Relaxed structures from a DFT study of Mn substituting for Al at the coincidence interface of Al-terminated θ-CuAl2(001) with Ta-terminated WC-type TaN(0001)

They can include metastable forms and reference structures, such as a clean host or a free molecule. Learned potentials proposed many of the starting structures, and made any amorphous part.

A slab (Al61Cu31MnN45Ta60, net moment 2.3 μB), relaxed in r2SCAN with the first 48 atoms held:
198
Lattice="6.0007 6.0007 0 -12.0015 6.0007 0 0 0 35.52" pbc="T T F"
N 1.68 2.054 13.746
N -9.531 5.256 13.701
N -1.928 5.659 13.749
N 5.671 6.046 13.747
N -4.745 6.469 13.737
N -7.523 7.259 13.728
N -5.535 9.249 13.729
N -1.137 2.862 13.8
N -3.934 3.651 13.75
N 3.668 4.057 13.757
N -6.737 4.447 13.77
N 0.883 4.844 13.791
N 2.879 6.842 13.792
N 0.071 7.654 13.776
N -2.721 8.462 13.771
Ta -2.366 4.076 15.233
Ta -5.137 4.861 15.187
Ta -7.973 5.676 15.172
Ta -0.339 6.023 15.22
Ta -10.721 6.429 15.155
Ta -3.154 6.846 15.186
Ta 1.687 8.048 15.224
Ta -8.712 8.436 15.191
Ta -3.969 9.682 15.174
Ta -6.727 10.421 15.196
Ta -1.525 1.22 15.271
Ta 0.488 3.234 15.269
Ta 2.478 5.23 15.32
Ta -5.948 7.657 15.251
Ta -1.124 8.832 15.311
Cu -6.841 4.748 17.242
Cu -3.059 8.53 17.239
Cu -9.945 7.494 17.337
Cu -5.804 11.642 17.342
Cu -2.603 2.602 17.419
Cu -0.912 4.29 17.423
Al -4.739 3.614 17.632
Al -9.335 5.018 17.601
Al -1.927 6.425 17.613
Al -4.758 6.456 17.589
Al 0.818 6.852 17.598
Al -8.035 9.699 17.561
Al -7.471 7.071 17.698
Al -5.394 9.16 17.7
Al -0.283 1.967 17.804
Al 1.44 4.119 17.8
Al 3.557 6.237 17.795
Al -1.16 8.836 18.72
Ta -1.534 1.257 6.514
Ta 0.467 3.257 6.513
Ta -2.331 4.054 6.514
Ta -5.13 4.853 6.507
Ta 2.467 5.257 6.514
Ta -7.932 5.655 6.5
Ta -0.33 6.055 6.515
Ta -10.735 6.457 6.503
Ta -3.13 6.854 6.507
Ta -5.932 7.655 6.5
Ta 1.67 8.055 6.515
Ta -8.734 8.458 6.504
Ta -1.129 8.854 6.508
Ta -3.931 9.655 6.5
Ta -6.734 10.458 6.504
N 1.665 2.059 7.98
N -1.133 2.856 7.989
N -3.932 3.654 7.987
N 3.666 4.058 7.981
N -6.732 4.454 7.979
N 0.868 4.856 7.99
N -9.534 5.257 7.973
N -1.931 5.655 7.987
N 5.665 6.058 7.98
N -4.732 6.455 7.978
N 2.868 6.856 7.99
N -7.534 7.257 7.973
N 0.069 7.655 7.988
N -2.731 8.455 7.979
N -5.534 9.258 7.973
Ta -1.528 1.251 9.416
Ta 0.472 3.252 9.416
Ta -2.326 4.049 9.414
Ta -5.126 4.849 9.405
Ta 2.473 5.251 9.417
Ta -7.927 5.65 9.396
Ta -0.326 6.05 9.416
Ta -10.729 6.452 9.399
Ta -3.125 6.85 9.405
Ta -5.927 7.65 9.397
Ta 1.674 8.05 9.416
Ta -8.729 8.452 9.401
Ta -1.125 8.849 9.409
Ta -3.927 9.65 9.396
Ta -6.729 10.452 9.401
N -9.531 5.253 10.846
N 1.668 2.058 10.859
N -1.13 2.853 10.879
N -3.93 3.651 10.87
N 3.667 4.057 10.863
N -6.73 4.449 10.861
N 0.871 4.853 10.88
N -1.928 5.653 10.87
N 5.666 6.056 10.86
N -4.731 6.454 10.858
N 2.871 6.853 10.88
N -7.53 7.255 10.851
N 0.07 7.653 10.875
N -2.726 8.453 10.861
N -5.531 9.254 10.851
Ta -1.529 1.252 12.337
Ta 0.471 3.251 12.337
Ta -2.327 4.05 12.325
Ta -5.129 4.849 12.31
Ta 2.473 5.251 12.34
Ta -7.926 5.649 12.295
Ta -0.324 6.051 12.329
Ta -10.73 6.453 12.293
Ta -3.126 6.852 12.31
Ta -5.928 7.652 12.303
Ta 1.673 8.048 12.33
Ta -8.728 8.453 12.305
Ta -1.126 8.85 12.333
Ta -3.925 9.65 12.295
Ta -6.73 10.452 12.306
Cu -9.142 8.398 19.31
Cu -6.736 10.848 19.299
Cu -3.781 1.98 19.352
Cu -6.308 5.255 19.449
Cu -0.338 5.454 19.378
Cu -3.546 8.003 19.459
Al -2.286 3.941 19.866
Al -10.631 6.308 19.863
Al -1.516 1.162 20.376
Al 0.526 3.189 20.388
Al -7.381 7.211 20.644
Al -5.457 9.169 20.625
Al -2.676 10.338 20.607
Al -5.521 3.139 20.747
Al 3.369 4.315 20.665
Al -4.238 5.967 20.692
Al 1.52 6.14 20.75
Al -1.47 7.216 20.785
Cu -9.52 8.09 21.62
Cu -6.427 11.241 21.621
Cu -3.46 2.204 21.741
Cu -0.557 5.134 21.771
Cu -6.501 5.177 21.819
Cu -3.512 8.183 21.856
Al 0.42 1.28 22.757
Al -7.457 9.159 22.801
Al 1.527 4.189 22.886
Al -4.356 4.269 22.885
Al -8.576 6.08 22.934
Al 3.466 6.167 22.885
Al -1.481 3.165 22.987
Al -5.55 7.238 22.995
Al 0.441 7.187 23.029
Al -1.491 9.116 22.985
Al -2.52 6.184 23.081
Al -4.508 10.179 23.055
Cu -9.491 8.171 24.036
Cu -6.53 11.261 24.038
Cu -3.561 2.246 24.162
Cu -6.362 5.1 24.19
Cu -0.477 5.189 24.276
Cu -3.552 8.207 24.351
Cu -6.046 8.991 24.877
Al -10.537 6.236 25.097
Al -1.472 1.188 25.235
Al 0.565 3.075 25.182
Al 3.594 4.108 25.237
Al -8.537 4.326 25.246
Al 1.69 5.997 25.31
Al -7.628 7.04 25.302
Al -0.183 8.506 25.46
Cu -1.908 3.637 25.594
Al -4.205 4.42 25.633
Al -2.263 6.475 25.766
Al -5.012 7.01 26.01
Cu -3.677 2.055 26.551
Cu -6.425 5.043 26.554
Cu -6.305 11.219 26.588
Cu -4.41 9.414 26.681
Cu -9.41 7.916 26.759
Al -0.375 4.996 26.947
Al -6.969 8.985 27.342
Al 0.182 1.7 27.51
Al 2.068 4.117 27.485
Al -10.036 5.604 27.667
Al 3.807 6.232 27.692
Mn -0.933 7.404 27.784
Al -2.014 9.78 27.898
Al -2.063 2.997 28.136
Al -5.233 3.27 28.087
Al -3.436 7.635 28.108
Al -7.651 6.586 28.163
Al 1.31 6.558 28.34
Al -5.2 5.804 28.663
Al -2.219 5.478 28.849

A slab (Al61Cu31MnN45Ta60, net moment 3.1 μB), relaxed in r2SCAN with the first 48 atoms held:
198
Lattice="6.0007 6.0007 0 -12.0015 6.0007 0 0 0 35.52" pbc="T T F"
N 1.68 2.054 13.746
N -9.531 5.256 13.701
N -1.928 5.659 13.749
N 5.671 6.046 13.747
N -4.745 6.469 13.737
N -7.523 7.259 13.728
N -5.535 9.249 13.729
N -1.137 2.862 13.8
N -3.934 3.651 13.75
N 3.668 4.057 13.757
N -6.737 4.447 13.77
N 0.883 4.844 13.791
N 2.879 6.842 13.792
N 0.071 7.654 13.776
N -2.721 8.462 13.771
Ta -2.366 4.076 15.233
Ta -5.137 4.861 15.187
Ta -7.973 5.676 15.172
Ta -0.339 6.023 15.22
Ta -10.721 6.429 15.155
Ta -3.154 6.846 15.186
Ta 1.687 8.048 15.224
Ta -8.712 8.436 15.191
Ta -3.969 9.682 15.174
Ta -6.727 10.421 15.196
Ta -1.525 1.22 15.271
Ta 0.488 3.234 15.269
Ta 2.478 5.23 15.32
Ta -5.948 7.657 15.251
Ta -1.124 8.832 15.311
Cu -6.841 4.748 17.242
Cu -3.059 8.53 17.239
Cu -9.945 7.494 17.337
Cu -5.804 11.642 17.342
Cu -2.603 2.602 17.419
Cu -0.912 4.29 17.423
Al -4.739 3.614 17.632
Al -9.335 5.018 17.601
Al -1.927 6.425 17.613
Al -4.758 6.456 17.589
Al 0.818 6.852 17.598
Al -8.035 9.699 17.561
Al -7.471 7.071 17.698
Al -5.394 9.16 17.7
Al -0.283 1.967 17.804
Al 1.44 4.119 17.8
Al 3.557 6.237 17.795
Al -1.16 8.836 18.72
Ta -1.534 1.257 6.513
Ta 0.467 3.257 6.513
Ta -2.331 4.054 6.514
Ta -5.13 4.853 6.507
Ta 2.467 5.257 6.514
Ta -7.932 5.655 6.5
Ta -0.331 6.055 6.515
Ta -10.735 6.457 6.503
Ta -3.13 6.854 6.507
Ta -5.932 7.655 6.5
Ta 1.669 8.055 6.515
Ta -8.734 8.458 6.504
Ta -1.129 8.854 6.508
Ta -3.931 9.655 6.5
Ta -6.734 10.458 6.504
N 1.665 2.059 7.98
N -1.133 2.856 7.989
N -3.932 3.654 7.987
N 3.666 4.059 7.981
N -6.732 4.454 7.979
N 0.868 4.856 7.99
N -9.534 5.257 7.973
N -1.931 5.655 7.987
N 5.665 6.059 7.98
N -4.732 6.455 7.978
N 2.868 6.856 7.99
N -7.534 7.257 7.973
N 0.069 7.655 7.988
N -2.731 8.455 7.979
N -5.534 9.258 7.973
Ta -1.528 1.251 9.416
Ta 0.472 3.252 9.415
Ta -2.326 4.05 9.414
Ta -5.126 4.849 9.405
Ta 2.473 5.251 9.417
Ta -7.927 5.65 9.396
Ta -0.326 6.05 9.416
Ta -10.729 6.452 9.399
Ta -3.125 6.85 9.405
Ta -5.927 7.651 9.397
Ta 1.674 8.05 9.416
Ta -8.729 8.452 9.401
Ta -1.125 8.849 9.409
Ta -3.926 9.65 9.396
Ta -6.729 10.452 9.401
N -9.531 5.253 10.846
N 1.668 2.058 10.859
N -1.13 2.853 10.879
N -3.93 3.651 10.87
N 3.667 4.057 10.863
N -6.73 4.449 10.861
N 0.871 4.853 10.88
N -1.928 5.653 10.87
N 5.666 6.056 10.86
N -4.731 6.454 10.858
N 2.871 6.853 10.88
N -7.53 7.255 10.851
N 0.071 7.653 10.875
N -2.726 8.454 10.862
N -5.531 9.254 10.851
Ta -1.528 1.252 12.337
Ta 0.471 3.251 12.336
Ta -2.327 4.05 12.325
Ta -5.129 4.849 12.31
Ta 2.473 5.251 12.34
Ta -7.926 5.649 12.295
Ta -0.324 6.051 12.329
Ta -10.73 6.453 12.293
Ta -3.126 6.852 12.31
Ta -5.928 7.652 12.303
Ta 1.673 8.048 12.329
Ta -8.728 8.453 12.305
Ta -1.126 8.85 12.333
Ta -3.925 9.65 12.295
Ta -6.73 10.452 12.305
Cu -3.774 1.973 19.346
Cu -9.14 8.396 19.317
Cu -6.73 10.842 19.305
Cu -0.331 5.453 19.364
Cu -6.324 5.257 19.453
Cu -3.55 8.005 19.461
Al -2.282 3.941 19.872
Al -10.622 6.297 19.879
Al -1.503 1.147 20.378
Al 0.531 3.175 20.39
Al -5.464 9.155 20.645
Al -2.683 10.336 20.623
Al -5.531 3.126 20.723
Al 3.393 4.29 20.692
Al -4.258 5.971 20.686
Al 1.535 6.117 20.731
Al -7.384 7.206 20.666
Al -1.474 7.206 20.768
Cu -9.512 8.084 21.635
Cu -6.421 11.227 21.638
Cu -3.46 2.189 21.719
Cu -0.555 5.127 21.735
Cu -6.517 5.165 21.828
Cu -3.504 8.175 21.861
Al 0.431 1.269 22.765
Al -4.392 4.24 22.828
Al -7.438 9.14 22.849
Al -1.464 3.151 22.944
Al 1.518 4.177 22.884
Al 3.463 6.146 22.893
Al -8.575 6.073 22.975
Al -2.551 6.13 23.02
Al -5.532 7.21 23.029
Al 0.441 7.169 23.01
Al -1.496 9.11 22.995
Al -4.496 10.16 23.083
Cu -3.529 2.227 24.108
Cu -9.483 8.171 24.055
Cu -6.532 11.251 24.055
Cu -6.398 5.076 24.22
Cu -0.497 5.157 24.218
Cu -3.537 8.163 24.368
Cu -5.963 8.969 24.917
Al -10.531 6.241 25.106
Al 0.56 3.117 25.188
Al -1.47 1.192 25.252
Al 3.61 4.092 25.292
Al -8.558 4.293 25.308
Al 1.616 5.963 25.316
Al -7.568 7.049 25.321
Al -4.274 4.381 25.447
Al -0.203 8.441 25.473
Cu -1.935 3.658 25.605
Al -2.179 6.439 25.635
Al -4.903 6.977 26.15
Cu -3.685 2.07 26.465
Cu -6.42 5.018 26.623
Cu -6.308 11.205 26.579
Cu -9.391 7.959 26.735
Cu -4.387 9.386 26.823
Al -0.548 4.783 27.274
Al -6.874 8.95 27.368
Al 0.156 1.797 27.514
Al 2.021 4.138 27.512
Mn -3.212 5.21 27.698
Al -10.128 5.681 27.689
Al 3.815 6.209 27.712
Al -2.131 9.839 27.995
Al -5.193 3.277 28.069
Al 1.259 6.6 28.093
Al -1.244 7.257 28.061
Al -7.737 6.607 28.16
Al -2.202 2.877 28.296
Al -3.769 7.697 28.517
Al -5.475 5.738 29.004

A slab (Al61Cu31MnN45Ta60, net moment 1.5 μB), relaxed in r2SCAN with the first 48 atoms held:
198
Lattice="6.0007 6.0007 0 -12.0015 6.0007 0 0 0 35.52" pbc="T T F"
N 1.68 2.054 13.746
N -9.531 5.256 13.701
N -1.928 5.659 13.749
N 5.671 6.046 13.747
N -4.745 6.469 13.737
N -7.523 7.259 13.728
N -5.535 9.249 13.729
N -1.137 2.862 13.8
N -3.934 3.651 13.75
N 3.668 4.057 13.757
N -6.737 4.447 13.77
N 0.883 4.844 13.791
N 2.879 6.842 13.792
N 0.071 7.654 13.776
N -2.721 8.462 13.771
Ta -2.366 4.076 15.233
Ta -5.137 4.861 15.187
Ta -7.973 5.676 15.172
Ta -0.339 6.023 15.22
Ta -10.721 6.429 15.155
Ta -3.154 6.846 15.186
Ta 1.687 8.048 15.224
Ta -8.712 8.436 15.191
Ta -3.969 9.682 15.174
Ta -6.727 10.421 15.196
Ta -1.525 1.22 15.271
Ta 0.488 3.234 15.269
Ta 2.478 5.23 15.32
Ta -5.948 7.657 15.251
Ta -1.124 8.832 15.311
Cu -6.841 4.748 17.242
Cu -3.059 8.53 17.239
Cu -9.945 7.494 17.337
Cu -5.804 11.642 17.342
Cu -2.603 2.602 17.419
Cu -0.912 4.29 17.423
Al -4.739 3.614 17.632
Al -9.335 5.018 17.601
Al -1.927 6.425 17.613
Al -4.758 6.456 17.589
Al 0.818 6.852 17.598
Al -8.035 9.699 17.561
Al -7.471 7.071 17.698
Al -5.394 9.16 17.7
Al -0.283 1.967 17.804
Al 1.44 4.119 17.8
Al 3.557 6.237 17.795
Al -1.16 8.836 18.72
Ta -1.534 1.257 6.513
Ta 0.467 3.257 6.513
Ta -2.331 4.055 6.514
Ta -5.13 4.853 6.507
Ta 2.467 5.257 6.514
Ta -7.932 5.655 6.5
Ta -0.331 6.055 6.515
Ta -10.735 6.458 6.503
Ta -3.13 6.854 6.507
Ta -5.932 7.655 6.5
Ta 1.669 8.055 6.515
Ta -8.735 8.458 6.504
Ta -1.13 8.854 6.508
Ta -3.932 9.655 6.5
Ta -6.734 10.458 6.504
N 1.665 2.059 7.98
N -1.133 2.856 7.989
N -3.932 3.654 7.987
N 3.665 4.059 7.981
N -6.732 4.454 7.979
N 0.867 4.856 7.99
N -9.535 5.257 7.973
N -1.931 5.655 7.987
N 5.665 6.059 7.98
N -4.732 6.455 7.978
N 2.867 6.857 7.99
N -7.535 7.257 7.973
N 0.069 7.655 7.988
N -2.731 8.455 7.979
N -5.534 9.258 7.973
Ta -1.528 1.251 9.416
Ta 0.472 3.252 9.416
Ta -2.326 4.05 9.414
Ta -5.127 4.849 9.405
Ta 2.473 5.252 9.417
Ta -7.927 5.65 9.396
Ta -0.326 6.05 9.416
Ta -10.73 6.452 9.399
Ta -3.126 6.85 9.405
Ta -5.927 7.651 9.397
Ta 1.674 8.05 9.416
Ta -8.729 8.453 9.401
Ta -1.125 8.849 9.409
Ta -3.927 9.65 9.396
Ta -6.729 10.452 9.401
N -9.531 5.253 10.846
N 1.667 2.058 10.859
N -1.131 2.853 10.879
N -3.93 3.651 10.87
N 3.667 4.057 10.863
N -6.73 4.449 10.861
N 0.871 4.853 10.88
N -1.928 5.653 10.87
N 5.666 6.056 10.86
N -4.731 6.454 10.858
N 2.87 6.853 10.88
N -7.53 7.255 10.851
N 0.07 7.653 10.875
N -2.726 8.454 10.861
N -5.532 9.254 10.851
Ta -1.529 1.252 12.337
Ta 0.471 3.251 12.336
Ta -2.327 4.05 12.325
Ta -5.129 4.849 12.31
Ta 2.473 5.251 12.34
Ta -7.926 5.649 12.295
Ta -0.324 6.051 12.329
Ta -10.731 6.454 12.293
Ta -3.126 6.853 12.31
Ta -5.928 7.652 12.303
Ta 1.672 8.048 12.329
Ta -8.728 8.453 12.305
Ta -1.127 8.851 12.333
Ta -3.926 9.65 12.295
Ta -6.73 10.452 12.306
Cu -3.775 1.962 19.342
Cu -0.274 5.449 19.338
Cu -9.145 8.395 19.343
Cu -6.723 10.818 19.324
Cu -3.554 7.911 19.419
Cu -6.316 5.249 19.458
Al -2.259 3.945 19.86
Al -10.614 6.305 19.867
Al -1.483 1.106 20.365
Al 0.573 3.162 20.408
Al -8.656 4.334 20.614
Al -5.463 9.094 20.616
Al -4.243 5.88 20.721
Al 1.588 6.093 20.738
Al -7.402 7.188 20.689
Al -1.456 7.17 20.729
Al -5.509 3.158 20.75
Al 3.441 4.241 20.775
Cu -3.446 2.185 21.697
Cu -0.513 5.137 21.699
Cu -9.497 8.102 21.719
Cu -6.398 11.177 21.671
Cu -3.469 8.143 21.77
Cu -6.49 5.162 21.852
Al -1.443 3.116 22.706
Al 0.493 1.163 22.78
Al 1.577 4.232 22.951
Al -8.578 6.099 23.003
Al -2.534 6.069 23.038
Al 3.559 6.133 22.965
Al -5.513 7.199 22.95
Al 0.47 7.209 22.952
Al -7.425 9.112 22.965
Al -1.41 9.101 22.973
Al -4.436 10.155 23.019
Al -4.458 4.218 23.097
Cu -3.392 2.164 24.098
Cu -0.495 5.112 24.145
Cu -6.426 11.175 24.109
Cu -3.407 8.106 24.166
Cu -9.578 8.214 24.228
Cu -6.506 5.137 24.345
Al 0.105 2.843 24.847
Cu -5.628 8.893 24.942
Al 1.559 6.194 25.177
Al -7.507 7.321 25.17
Al -2.637 10.165 25.168
Al -5.48 2.972 25.331
Al -2.546 4.145 25.301
Al 3.607 4.188 25.285
Al -10.452 6.166 25.31
Al -4.467 6.217 25.305
Al -1.484 7.111 25.387
Al -1.523 0.769 25.605
Cu -3.369 2.067 26.615
Cu -6.091 10.701 26.628
Cu -3.707 8.246 26.744
Al -0.326 4.926 26.779
Al 1.767 2.955 26.923
Al -6.821 5.48 26.968
Cu -0.799 2.575 27.12
Mn 0.223 7.306 27.288
Al -6.182 8.204 27.367
Cu -8.653 7.187 27.531
Al -1.478 9.038 27.606
Al -3.575 10.749 27.562
Cu -5.107 3.79 27.748
Al 2.07 5.687 27.78
Al -4.442 6.144 28.002
Al -11.268 6.706 27.966
Al -8.012 9.951 28.038
Al -2.631 3.944 28.204
Al -1.894 6.536 28.2
Al -1.787 0.978 28.725
Al 1.805 7.976 29.148

A slab (Al62Cu31N45Ta60), relaxed in r2SCAN with the first 48 atoms held:
198
Lattice="6.0007 6.0007 0 -12.0015 6.0007 0 0 0 35.52" pbc="T T F"
N 1.68 2.054 13.746
N -9.531 5.256 13.701
N -1.928 5.659 13.749
N 5.671 6.046 13.747
N -4.745 6.469 13.737
N -7.523 7.259 13.728
N -5.535 9.249 13.729
N -1.137 2.862 13.8
N -3.934 3.651 13.75
N 3.668 4.057 13.757
N -6.737 4.447 13.77
N 0.883 4.844 13.791
N 2.879 6.842 13.792
N 0.071 7.654 13.776
N -2.721 8.462 13.771
Ta -2.366 4.076 15.233
Ta -5.137 4.861 15.187
Ta -7.973 5.676 15.172
Ta -0.339 6.023 15.22
Ta -10.721 6.429 15.155
Ta -3.154 6.846 15.186
Ta 1.687 8.048 15.224
Ta -8.712 8.436 15.191
Ta -3.969 9.682 15.174
Ta -6.727 10.421 15.196
Ta -1.525 1.22 15.271
Ta 0.488 3.234 15.269
Ta 2.478 5.23 15.32
Ta -5.948 7.657 15.251
Ta -1.124 8.832 15.311
Cu -6.841 4.748 17.242
Cu -3.059 8.53 17.239
Cu -9.945 7.494 17.337
Cu -5.804 11.642 17.342
Cu -2.603 2.602 17.419
Cu -0.912 4.29 17.423
Al -4.739 3.614 17.632
Al -9.335 5.018 17.601
Al -1.927 6.425 17.613
Al -4.758 6.456 17.589
Al 0.818 6.852 17.598
Al -8.035 9.699 17.561
Al -7.471 7.071 17.698
Al -5.394 9.16 17.7
Al -0.283 1.967 17.804
Al 1.44 4.119 17.8
Al 3.557 6.237 17.795
Al -1.16 8.836 18.72
Ta -1.534 1.257 6.514
Ta 0.467 3.257 6.513
Ta -2.331 4.054 6.514
Ta -5.13 4.853 6.507
Ta 2.467 5.257 6.514
Ta -7.932 5.655 6.5
Ta -0.331 6.055 6.515
Ta -10.735 6.457 6.503
Ta -3.13 6.854 6.507
Ta -5.932 7.655 6.5
Ta 1.669 8.055 6.515
Ta -8.734 8.458 6.504
Ta -1.129 8.854 6.508
Ta -3.931 9.655 6.5
Ta -6.734 10.458 6.504
N 1.665 2.059 7.98
N -1.133 2.856 7.989
N -3.932 3.654 7.987
N 3.665 4.058 7.981
N -6.732 4.454 7.979
N 0.868 4.856 7.99
N -9.534 5.257 7.973
N -1.931 5.655 7.987
N 5.665 6.058 7.98
N -4.732 6.455 7.978
N 2.867 6.856 7.99
N -7.534 7.257 7.973
N 0.069 7.655 7.988
N -2.731 8.455 7.979
N -5.534 9.258 7.973
Ta -1.528 1.251 9.416
Ta 0.472 3.252 9.416
Ta -2.326 4.049 9.414
Ta -5.126 4.849 9.405
Ta 2.473 5.251 9.417
Ta -7.927 5.65 9.396
Ta -0.326 6.05 9.416
Ta -10.729 6.452 9.399
Ta -3.126 6.85 9.405
Ta -5.927 7.65 9.397
Ta 1.674 8.05 9.416
Ta -8.729 8.452 9.401
Ta -1.125 8.849 9.409
Ta -3.927 9.65 9.396
Ta -6.729 10.452 9.401
N -9.531 5.253 10.846
N 1.668 2.058 10.859
N -1.131 2.853 10.879
N -3.93 3.651 10.87
N 3.667 4.057 10.863
N -6.73 4.449 10.861
N 0.871 4.853 10.88
N -1.928 5.653 10.87
N 5.666 6.056 10.86
N -4.731 6.454 10.858
N 2.87 6.853 10.88
N -7.53 7.255 10.851
N 0.07 7.653 10.875
N -2.726 8.453 10.861
N -5.532 9.254 10.851
Ta -1.529 1.252 12.337
Ta 0.471 3.251 12.337
Ta -2.327 4.05 12.325
Ta -5.129 4.849 12.311
Ta 2.473 5.251 12.34
Ta -7.926 5.649 12.295
Ta -0.324 6.051 12.329
Ta -10.73 6.453 12.293
Ta -3.126 6.853 12.311
Ta -5.928 7.652 12.303
Ta 1.672 8.048 12.329
Ta -8.728 8.453 12.305
Ta -1.126 8.85 12.333
Ta -3.925 9.65 12.295
Ta -6.73 10.452 12.306
Cu -9.157 8.405 19.349
Cu -6.729 10.838 19.33
Cu -3.766 1.955 19.352
Cu -6.298 5.25 19.439
Cu -0.282 5.436 19.356
Cu -3.553 7.907 19.409
Al -2.264 3.937 19.857
Al -10.617 6.31 19.87
Al -1.488 1.122 20.382
Al 0.56 3.164 20.412
Al -8.653 4.338 20.601
Al -5.463 9.113 20.61
Al -5.495 3.153 20.733
Al -4.222 5.864 20.705
Al -7.406 7.186 20.671
Al -1.45 7.165 20.731
Al 3.438 4.252 20.777
Al 1.566 6.105 20.754
Cu -3.462 2.175 21.73
Cu -0.511 5.139 21.744
Cu -9.488 8.099 21.727
Cu -3.481 8.137 21.744
Cu -6.394 11.187 21.686
Cu -6.476 5.164 21.813
Al 0.509 1.17 22.809
Al -1.46 3.107 22.761
Al 1.569 4.19 22.913
Al 3.57 6.112 22.948
Al -5.521 7.2 22.937
Al -1.432 9.116 22.919
Al -2.545 6.043 23.028
Al -8.55 6.103 22.998
Al 0.446 7.214 23.012
Al -7.408 9.119 22.965
Al -4.423 10.16 23.001
Al -4.456 4.183 23.086
Cu -3.442 8.093 24.126
Cu -6.382 11.189 24.129
Cu -3.427 2.105 24.156
Cu -0.483 5.12 24.213
Cu -9.537 8.215 24.244
Cu -6.488 5.146 24.283
Al 0.136 2.84 24.874
Cu -5.6 8.946 24.992
Al 1.733 5.977 25.078
Al -2.583 10.121 25.118
Al -7.464 7.299 25.188
Al -5.501 2.987 25.335
Al -2.547 4.088 25.335
Al -10.4 6.123 25.325
Al -4.445 6.171 25.265
Al -1.496 7.135 25.329
Al 3.825 4.1 25.384
Al -1.523 0.829 25.537
Cu -3.413 1.954 26.675
Cu -3.552 8.117 26.739
Al 1.93 2.834 26.814
Al -0.228 4.914 26.78
Cu -6.099 10.804 26.764
Al -6.707 5.365 26.884
Cu -0.612 2.47 27.191
Al -6.009 8.127 27.342
Al -1.321 8.932 27.459
Al -3.467 10.652 27.498
Al 2.277 5.517 27.626
Cu -8.419 7.117 27.619
Cu -4.974 3.578 27.814
Al -4.43 5.987 27.983
Al -1.959 6.5 28.019
Al -2.487 3.933 28.129
Al -10.902 6.711 28.068
Al -7.925 9.672 28.147
Al 4.609 6.377 28.494
Al 0.449 7.217 28.485
Al -3.3 1.854 29.453
